DFT results

## MgNb2Rh3 (P4/mmm, #123)
DFT-r2SCAN results
formation energy from the elements: -0.48 eV/atom

## CaSc2O4 (Fd-3m, #227)
MACE-MPA-0+D3(BJ) (machine-learned potential) results
formation energy from the elements: -3.62 eV/atom

## CaTl2I4 (C2/m, #12)
DFT (LDA) results
remark: doubtful: it includes the strain energy of another functional's geometry
formation energy from the elements: -1.28 eV/atom

## YTlSnI6 (P312, #149)
MS-PBEl results
formation energy from the elements: -1.01 eV/atom

## Ca3NbVO8 (Cm)
DFT-r2SCAN results
formation energy from the elements: -3.09 eV/atom

## KAlSe2 (C2)
DFT-PBEsol results
formation energy from the elements: -1.08 eV/atom

## Cs2CoCl4F2 (I4/mmm, #139)
DFT-r2SCAN results
remark: doubtful: the run may have ended in a false, metastable or unconverged electronic or spin state
formation energy from the elements: -1.77 eV/atom

## In4N3As (Pmm2)
TPSS results
remark: doubtful: it includes the strain energy of another functional's geometry
formation energy from the elements: 0.15 eV/atom

## TiCoZn (Cmcm, #63)
DFT-r2SCAN results
formation energy from the elements: -0.25 eV/atom

## YPdZnSi2 (I-4m2, #119)
MACE-MPA-0 (machine-learned potential) results
formation energy from the elements: -0.73 eV/atom

## ScNi4In (F-43m)
WC results
formation energy from the elements: -0.45 eV/atom

## NbRuCuAl (F-43m)
DFT-r2SCAN results
formation energy from the elements: -0.35 eV/atom

## CdSbP (C2, #5)
DFT (LDA) results
remark: doubtful: it includes the strain energy of another functional's geometry
formation energy from the elements: 0.04 eV/atom

## Cu3SbTe4 (I-42m)
BEEF-vdW results
formation energy from the elements: -0.06 eV/atom

## KCuO (I4/mmm, #139)
DFT (LDA) results
remark: doubtful: it includes the strain energy of another functional's geometry
formation energy from the elements: -1.15 eV/atom

## Au2Al2SeS3 (P1, #1)
r²SCAN+rVV10 results
remark: doubtful: it includes the strain energy of another functional's geometry
formation energy from the elements: -0.80 eV/atom